Calculated properties

| compound | space group | functional | result |
|---|---|---|---|
| Mg$_6$NiO$_8$ | Fm$\bar{3}$m, cubic | r2SCAN+U | 1D u$_{rms}$(Mg) at 298 K 0.064 Å; 1D u$_{rms}$(Ni) at 298 K 0.048 Å; 1D u$_{rms}$(O) at 298 K 0.063 Å |
| Ca$_2$CoF$_6$ | P2$_1$/c, monoclinic | r2SCAN+U | 1D u$_{rms}$(Ca) at 298 K 0.099 Å; 1D u$_{rms}$(Co) at 298 K 0.096 Å; 1D u$_{rms}$(F) at 298 K 0.115 Å |
| SrPdIn$_2$ | Cmcm, orthorhombic | DFT (r2SCAN) | 1D u$_{rms}$(Sr) at 298 K 0.110 Å; 1D u$_{rms}$(Pd) at 298 K 0.102 Å; 1D u$_{rms}$(In) at 298 K 0.105 Å |
| hexagonal cobalt(II) selenide | - | DFT (r2SCAN) | 1D u$_{rms}$(Co) at 298 K 0.090 Å; 1D u$_{rms}$(Se) at 298 K 0.087 Å |
| NdBi2O4I | P4/mmm | DFT (r2SCAN) | 1D u$_{rms}$(Nd) at 298 K 0.078 Å; 1D u$_{rms}$(Bi) at 298 K 0.079 Å; 1D u$_{rms}$(O) at 298 K 0.087 Å; 1D u$_{rms}$(I) at 298 K 0.120 Å |
| MgGeP2 | P-4m2 | DFT (r2SCAN) | 1D u$_{rms}$(Mg) at 298 K 0.104 Å; 1D u$_{rms}$(Ge) at 298 K 0.088 Å; 1D u$_{rms}$(P) at 298 K 0.092 Å |
| Ba$_3$ZnON$_2$ | P4/mmm, tetragonal | DFT (r2SCAN) | 1D u$_{rms}$(Ba) at 298 K 0.102 Å; 1D u$_{rms}$(Zn) at 298 K 0.100 Å; 1D u$_{rms}$(O) at 298 K 0.148 Å; 1D u$_{rms}$(N) at 298 K 0.118 Å |
| SrGe(BO$_3$)$_2$ | R$\bar{3}$, rhombohedral | DFT (r2SCAN) | 1D u$_{rms}$(Sr) at 298 K 0.084 Å; 1D u$_{rms}$(Ge) at 298 K 0.062 Å; 1D u$_{rms}$(B) at 298 K 0.070 Å; 1D u$_{rms}$(O) at 298 K 0.082 Å |
| Cu2Sb-type MnFeAs | - | DFT (r2SCAN) | 1D u$_{rms}$(Mn) at 298 K 0.090 Å; 1D u$_{rms}$(Fe) at 298 K 0.082 Å; 1D u$_{rms}$(As) at 298 K 0.077 Å |
| potassium beryllium phosphate | Pna2$_1$, orthorhombic | DFT (r2SCAN) | 1D u$_{rms}$(K) at 298 K 0.130 Å; 1D u$_{rms}$(Be) at 298 K 0.084 Å; 1D u$_{rms}$(P) at 298 K 0.072 Å; 1D u$_{rms}$(O) at 298 K 0.105 Å |
| Rb$_2$TeSe$_2$ | Cmc2$_1$, orthorhombic | r2SCAN+rVV10 | 1D u$_{rms}$(Rb) at 298 K 0.158 Å; 1D u$_{rms}$(Te) at 298 K 0.135 Å; 1D u$_{rms}$(Se) at 298 K 0.146 Å |
| CuGa$_3$As$_2$Se$_2$ | P$\bar{4}$m2, tetragonal | DFT (r2SCAN) | 1D u$_{rms}$(Cu) at 298 K 0.125 Å; 1D u$_{rms}$(Ga) at 298 K 0.093 Å; 1D u$_{rms}$(As) at 298 K 0.085 Å; 1D u$_{rms}$(Se) at 298 K 0.091 Å |
| ordered Cd$_{0.5}$Zn$_{0.5}$CoF$_4$ | Cmmm, orthorhombic | r2SCAN+U | 1D u$_{rms}$(Cd) at 298 K 0.099 Å; 1D u$_{rms}$(Zn) at 298 K 0.091 Å; 1D u$_{rms}$(Co) at 298 K 0.088 Å; 1D u$_{rms}$(F) at 298 K 0.123 Å |
| Sr$_2$PbF$_6$ | Immm, orthorhombic | DFT (r2SCAN) | 1D u$_{rms}$(Sr) at 298 K 0.085 Å; 1D u$_{rms}$(Pb) at 298 K 0.091 Å; 1D u$_{rms}$(F) at 298 K 0.109 Å |
| α-strontium pyrovanadate | - | DFT (r2SCAN) | 1D u$_{rms}$(Sr) at 298 K 0.103 Å; 1D u$_{rms}$(V) at 298 K 0.087 Å; 1D u$_{rms}$(O) at 298 K 0.115 Å |
| Ba3 S6 Tl1 U1 | R3̄c, no. 167 | r2SCAN+rVV10 | 1D u$_{rms}$(Tl) at 298 K 0.151 Å; 1D u$_{rms}$(Ba) at 298 K 0.108 Å; 1D u$_{rms}$(U) at 298 K 0.083 Å; 1D u$_{rms}$(S) at 298 K 0.111 Å |
| Ba$_3$SrRe$_2$O$_9$ | P6$_3$/m, hexagonal | DFT (r2SCAN) | 1D u$_{rms}$(Ba) at 298 K 0.096 Å; 1D u$_{rms}$(Sr) at 298 K 0.071 Å; 1D u$_{rms}$(Re) at 298 K 0.064 Å; 1D u$_{rms}$(O) at 298 K 0.108 Å |
| SrCaMgAsP | Cmc2$_1$, orthorhombic | r2SCAN+rVV10 | 1D u$_{rms}$(Sr) at 298 K 0.108 Å; 1D u$_{rms}$(Ca) at 298 K 0.096 Å; 1D u$_{rms}$(Mg) at 298 K 0.097 Å; 1D u$_{rms}$(As) at 298 K 0.096 Å; 1D u$_{rms}$(P) at 298 K 0.087 Å |
| Sc$_3$SbTe$_2$ | Immm, orthorhombic | r2SCAN+rVV10 | 1D u$_{rms}$(Sc) at 298 K 0.109 Å; 1D u$_{rms}$(Sb) at 298 K 0.092 Å; 1D u$_{rms}$(Te) at 298 K 0.092 Å |
| Mg$_2$ScCr$_3$Se$_8$ | R$\bar{3}$m, rhombohedral | DFT (r2SCAN) | 1D u$_{rms}$(Mg) at 298 K 0.103 Å; 1D u$_{rms}$(Sc) at 298 K 0.105 Å; 1D u$_{rms}$(Cr) at 298 K 0.087 Å; 1D u$_{rms}$(Se) at 298 K 0.093 Å |
| Y$_4$RuCd | F$\bar{4}$3m, cubic | DFT (r2SCAN) | 1D u$_{rms}$(Y) at 298 K 0.108 Å; 1D u$_{rms}$(Ru) at 298 K 0.125 Å; 1D u$_{rms}$(Cd) at 298 K 0.110 Å |
| Ta4Rh5Sb5 | I-4 | DFT (r2SCAN) | 1D u$_{rms}$(Ta) at 298 K 0.060 Å; 1D u$_{rms}$(Rh) at 298 K 0.063 Å; 1D u$_{rms}$(Sb) at 298 K 0.067 Å |
| Mg3InGaO6 | R3m | DFT (r2SCAN) | 1D u$_{rms}$(Mg) at 298 K 0.075 Å; 1D u$_{rms}$(In) at 298 K 0.068 Å; 1D u$_{rms}$(Ga) at 298 K 0.064 Å; 1D u$_{rms}$(O) at 298 K 0.076 Å |
| Nb$_4$Co$_4$Si$_7$ | I4/mmm, tetragonal | DFT (r2SCAN) | 1D u$_{rms}$(Nb) at 298 K 0.055 Å; 1D u$_{rms}$(Co) at 298 K 0.059 Å; 1D u$_{rms}$(Si) at 298 K 0.063 Å |